r2SCAN meta-GGA predicts that RhAs4 (P21/c) has a unscreened plasma energy of free electrons of 3.51 eV, a least unscreened plasma energy over polarisations of 1.66 eV, a lowest plasmon of 19.94 eV, a sunlight absorbed by an opaque piece of 53 %, a daylight through a 10 nm film of 27 % and a width of hyperbolic range of 0.12 eV.
r2SCAN meta-GGA predicts that Au3Sb2 (R-3m, No. 166) has an interband ε2 (3 eV) of 6.7 and an interband ε2 (5 eV) of 3.8.